First-principles data

With HSE06 on r2SCAN geometries, we obtain for an In atom (bonded to 6 O; 3.48 Å from the defect) at an O vacancy (charge +2; the missing O was bonded to 1 In, 1 Ga and 1 Zn; nearest metals Ga at 2.1 Å, In at 2.5 Å, Zn at 2.5 Å, In at 3.3 Å and Ga at 3.4 Å) in amorphous InGaZnO4 of low density (4.75 g/cm³) (remark: such values missed their lab check, which had only other elements; a learned potential made the glass) a ¹¹⁵In quadrupolar coupling constant C_Q of -149 MHz.

With HSE06 on r2SCAN geometries, we obtain for an In atom (bonded to 4 O; to 5 O without the defect; 2.61 Å from the defect) at an O vacancy (charge +2; the missing O was bonded to 3 In and 1 Zn; nearest metals Zn at 2.5 Å, In at 2.6 Å, In at 2.7 Å, In at 2.7 Å and In at 3.0 Å) in amorphous In-Zn mixed oxide with a molar In-to-Zn ratio of 5:1 (remark: such values missed their lab check, which had only other elements; a learned potential made the glass; the sign means little, as η is near 1) a ¹¹⁵In quadrupolar coupling constant C_Q of -469 MHz.

Calculations on an In atom (with a share of the trapped electrons; neighbours O at 2.08, 2.10, 2.19, 2.27 and 2.38 Å; nearest metal In at 3.05 Å; 5.49 Å from the defect) at interstitial H (charge -1; as a hydroxyl; nearest metals In at 2.6 Å, Ga at 2.6 Å, In at 2.8 Å, In at 2.8 Å and In at 3.1 Å) in amorphous In-Ga oxide (In:Ga = 3:1) with HSE06 on r2SCAN geometries (remark: such values missed their lab check, which had only other elements; a learned potential made the glass; it may ionize in a larger cell; metals trap two of the electrons, and in HSE06 such forms are almost never as stable as charge +1; includes a lasting rearrangement of the glass) yield a ¹¹⁵In quadrupolar coupling constant C_Q of -244 MHz and an asymmetry η$_Q$ of the quadrupole coupling tensor of 0.67.

With HSE06 on r2SCAN geometries, we obtain for an In atom (bonded to 6 O; 3.70 Å from the defect) at an O vacancy (charge +2; the missing O was bonded to 2 In and 1 Ga; nearest metals In at 2.0 Å, In at 2.4 Å, Ga at 2.6 Å, Ga at 3.0 Å and Ga at 3.4 Å) in amorphous multicomponent oxide with In, Ga and Zn cations in a mole ratio of 3:2:1 (remark: such values missed their lab check, which had only other elements; a learned potential made the glass; the sign means little, as η is near 1) a ¹¹⁵In quadrupolar coupling constant C_Q of -176 MHz.

Calculations on an In atom (bonded to 6 O; 3.97 Å from the defect) at an O vacancy holding two H (charge 0; as two H on metals; the missing O was bonded to 3 In and 1 Zn; nearest metals In at 2.1 Å, In at 2.2 Å, Zn at 2.3 Å, In at 3.1 Å and In at 3.2 Å) in amorphous In-Ga-Zn oxide (In:Ga:Zn = 10:1:1) with HSE06 on r2SCAN geometries (remark: such values missed their lab check, which had only other elements; a learned potential made the glass) yield a ¹¹⁵In quadrupolar coupling constant C_Q of 194 MHz.

With LAK on r2SCAN geometries, we obtain for an In atom (bonded to 5 O at 2.06 to 2.19 Å) in amorphous multicomponent oxide with In, Ga and Zn cations in a mole ratio of 2:1:1 (defect-free, melt-quenched sample 5) (remark: such values missed their lab check, which had only other elements; a learned potential made the glass) a ¹¹⁵In quadrupolar coupling constant C_Q of 290 MHz.

Calculations on an In atom (bonded to 5 O; 3.90 Å from the defect) at an O vacancy (charge +2; the missing O was bonded to 2 In and 1 Zn; nearest metals Zn at 2.2 Å, In at 2.3 Å, In at 2.7 Å, Zn at 3.2 Å and In at 3.3 Å) in amorphous In-Ga-Zn oxide (In:Ga:Zn = 5:1:3) with r²SCAN (remark: such values missed their lab check, which had only other elements; a learned potential made the glass) yield a ¹¹⁵In quadrupolar coupling constant C_Q of -167 MHz and an asymmetry η$_Q$ of the quadrupole coupling tensor of 0.58.